Simulation summary

Compound & Case & Functional & Remark & Segregation energy from a substitutional site in bulk Mo (negative if bound) (most stable site) [eV] \\
\hline
In at the Σ3 (111)[1-10] symmetric tilt grain boundary of bcc Mo & Γ = 1/0.69 atoms/nm² & GGA-PBEsol & the same calculation in r2SCAN missed its lab check & -1.03 \\